First-principles data

β-Ga2O3 in C2/m, N on O's site, charge +2, spin 1/2, on the O site with 3 Ga at a mean 1.91 Å, about C1 symmetry, nucleus: Ga with 5 O at 1.92 to 2.09 Å and 1 N at 2.10 Å, 2.1 Å from the atom with the most spin by HSE06 hybrid DFT (remark: the isotropic part lacks core polarization) -> isotropic hf interaction constant a of ⁶⁹Ga -54.8 MHz, b(⁶⁹Ga) (axial hf term, A∥ = a + 2b) 1.90 MHz